Calculated properties

At the r²SCAN+rVV10 with HSE06 band edges level, a film of P4̄m2 CdZnTe₂ (001) [zincblende (100)] on P3̄m1 Mg₃Nb₆O₁₁ (011̄2) shows a valence band discontinuity ΔE_v (positive if higher in CdZnTe₂) of -0.39 eV and a conduction band discontinuity ΔE_c (positive if higher in CdZnTe₂) of -0.04 eV.